Simulation summary

* MgAu5Hg2 (space group I4/mmm, No. 139): r²SCAN cell volume per atom 18.6 A^3/atom
* NbSi2C3 (space group P3m1, No. 156), at 6 GPa: PBEsol cell volume per atom 11.2 A^3/atom
* Zr8C4O (space group P-4m2, No. 115): LDA (remark: doubtful: it includes the strain energy of another functional's geometry) formation enthalpy -1.05 eV/atom
* Cs2SnBrCl3I2 (space group Amm2, No. 38): r²SCAN cell volume per atom 38.4 A^3/atom